When CoAsS (space group P213) (at 600 K) is calculated with DFT-r2SCAN, the frequency at which the normalised accumulated lattice thermal conductivity reaches 50% is 106 1/cm and the frequency at which the normalised accumulated lattice thermal conductivity reaches 90% is 181 1/cm.